DFT results

| crystal | symmetry | case | method | remark | result |
|---|---|---|---|---|---|
| AuIn2 | Fm-3m | -0.75% uniaxial strain along [111] | HSE06 | - | density of states within about 0.2 eV of the Fermi level 0.304 states/eV per atom; mean Fermi velocity 13.74 10⁵ m/s |
| InWOI4 | C2/m | - | OFR2 | doubtful: the average over energy may be far from the value at the Fermi level itself, and can even change the other way | density of states within about 0.2 eV of the Fermi level 0.652 states/eV per atom |
| MoCo4Ni3 | I4/mmm | at 6 GPa | PBEsol | - | density of states within about 0.2 eV of the Fermi level 1.070 states/eV per atom; spin polarisation near the Fermi level -40.93 %; largest spin moment on one atom 0.918 μB |
| Sc2Fe6N | P4/mmm | - | PBEsol | - | density of states within about 0.2 eV of the Fermi level 0.765 states/eV per atom; spin polarisation near the Fermi level -37.09 %; largest spin moment on one atom 2.004 μB; magnetocrystalline anisotropy (positive for an easy axis) 0.000 meV/atom; magnetocrystalline anisotropy per volume (positive for an easy axis) -0.002 MJ/m³; orbital moment of the most magnetic element 0.048 μB |
| In2GaPBi2 | I-4m2 | +3.6% [001]/[110] shear strain | LDA | - | density of states within about 0.2 eV of the Fermi level 0.108 states/eV per atom; energy relative to the unstrained cell 3.456 meV/atom; shear stress 1.029 GPa |
| Mo4Ti3 | I4/mmm | - | PBEsol | - | density of states within about 0.2 eV of the Fermi level 1.350 states/eV per atom |
| Al2PdIr2MnTi2 | P-4m2 | (001) plane strained biaxially by +1.6% | optB88-vdW | - | density of states within about 0.2 eV of the Fermi level 0.361 states/eV per atom |
| Gd2Rh3Al | R-3m | at 2.5 GPa | PBEsol | - | density of states within about 0.2 eV of the Fermi level 0.454 states/eV per atom; spin polarisation near the Fermi level -0.94 %; largest spin moment on one atom 6.806 μB |